DFT results

| Crystal | Symmetry | Theory | Remark | YCu–ScCu mixing energy (Pm-3m endmembers as reference) [meV atom⁻¹] |
|---|---|---|---|---|
| Y₃ScCu₄ | Im-3m | LDA | doubtful: the cell and its end members may not have kept one structure | 20.42 |